rev-vdW-DF2 run on HCOO* → CO2* + H* on Ir(100) finished: length of the breaking C-H bond in the transition state = 1.28 Å, magnitude of the imaginary frequency at the transition state in the rigid-slab approximation = 142 cm^-1, net charge on the adsorbate at the saddle point (Bader partitioning) = -0.75 e, zero-point vibrational energy correction to the forward reaction barrier = -0.14 eV
rev-vdW-DF2 run on reaction Rh(acac)(cod)* → Rh(cyclo[CCH2CH2CHCHCH2CH2CH])(acac)* + H* on Rh(211), acac: acetylacetonate, cod: 1,5-cyclooctadiene finished: length of the breaking C-H bond in the transition state = 1.59 Å, net charge on the adsorbate at the saddle point (Bader partitioning) = -0.48 e
rev-vdW-DF2 run on the reaction (CH3)3CNH2* → CH3C(CH2)(CH3)NH2* + H* on Ru(0001) precovered with 1.3 dmbd per nm², 1.59 nm² cell, dmbd: 2,3-dimethylbutadiene finished: length of the breaking C-H bond in the transition state = 1.54 Å, magnitude of the imaginary frequency at the transition state in the rigid-slab approximation = 991 cm^-1, net charge on the adsorbate at the saddle point (Bader partitioning) = -0.09 e, zero-point vibrational energy correction to the forward reaction barrier = -0.16 eV
rev-vdW-DF2 run on surface step Mo(acac)3* → Mo(CH3C(O)CC(CH3)O)(acac)2* + H* on a slab of Mo(110) carrying 14.3 preadsorbed Zn atoms per nm², 1.75 nm² cell, acac: acetylacetonate finished: length of the breaking C-H bond in the transition state = 1.86 Å, magnitude of the imaginary frequency at the transition state in the rigid-slab approximation = 739 cm^-1, net charge on the adsorbate at the saddle point (Bader partitioning) = -0.88 e, zero-point vibrational energy correction to the forward reaction barrier = -0.22 eV